Calculated properties

## Sc7Co2Se2 [Imm2], (010) surface, 13.8 Å film
DFT-PBEsol results
WF: 3.83 eV

## Ag2O3 (silver sesquioxide) [Fdd2], (110) surface plane, 4.0 Å slab
DFT-r2SCAN results
WF: 6.29 eV

## zeta-V4C3, (11-20) surface plane, 7.2 Å slab
N12 results
WF: 3.59 eV

## SrIrZn2 [R-3m], (10-10) surface plane, 9.9 Å slab
DFT-r2SCAN results
WF: 3.48 eV

## Sr2N2F [C2/c], (010) surface plane, 4.2 Å slab
DFT-PBEsol results
WF: 2.08 eV

## TaCo4Al5 [P4/mmm], (110) surface plane, 6.0 Å slab
DFT-PBEsol results
WF: 4.73 eV

## TiSi (titanium monosilicide) [Cmmm], (100) surface plane, 9.0 Å slab
r2SCAN+rVV10 results
WF: 3.98 eV

## ordered TaW0.8Mo0.2 [P4/mmm], (101) surface plane, 12.6 Å slab
r2SCAN+SOC results
WF: 4.01 eV

## delafossite RhPdO2, (10-10) surface plane, 3.5 Å slab
DFT-PBEsol results
WF: 5.32 eV

## NbRu3Ge2 [P4/mmm], (110) surface, 4.2 Å film
rev-vdW-DF2 results
WF: 4.81 eV

## Pt2AuSn6 [P-31m], (10-10) surface plane, 17.3 Å slab
DFT-r2SCAN results
WF: 4.35 eV

## MgAgBi [P4/nmm], (001) surface plane, 6.9 Å slab
DFT-r2SCAN results
WF: 3.61 eV

## Ca2Pt2Cd [Immm], (010) surface plane, 8.7 Å slab
DFT-r2SCAN results
remark: doubtful
WF: 3.36 eV

## AuCu3Sn2Bi2 [P3m1], (11-20) surface, 4.3 Å film
DFT-PBEsol results
WF: 4.28 eV

## Sc3Te4 [C2/m], (001) surface plane, 18.8 Å slab
DFT-HSE06 results
WF: 4.52 eV

## CaGa3Al [I4mm], (100) surface plane, 8.6 Å slab
LDA+SOC results
WF: 4.15 eV

## Y3NiIn2Ga3 [P-62m], (10-10) surface, 6.1 Å film
DFT-PBEsol results
WF: 3.55 eV

## Pd3Cu, (0001) film, thickness ≈ 9 Å, Au substituted for the outermost Cu
DFT-r2SCAN results
WF: 5.28 eV

## VFeSb [P63/mmc], (10-10) surface plane, 11.3 Å slab
DFT-PBEsol results
remark: doubtful
WF: 4.54 eV

## Zr3Ti2Zn, (110) film, thickness ≈ 9 Å, V substituted for the outermost Ti
DFT-r2SCAN results
WF: 3.96 eV

## ScTiCo2 [Fm-3m], (110) surface, 6.4 Å film
DFT-r2SCAN results
remark: doubtful
WF: 4.05 eV

## Ti2Al [P-62m], (10-10) surface plane, 4.3 Å slab
DFT-PBEsol results
WF: 3.55 eV

## RuRh8, (100) film, ~8 Å thick ({110} of the parent cubic lattice)
DFT-PBEsol results
WF: 4.58 eV

## Au2Cu3Al2, (001) film, approximately 13 Å thick, indexed in the ordered unit cell, with In on the outermost Al sites
TASK results
WF: 4.11 eV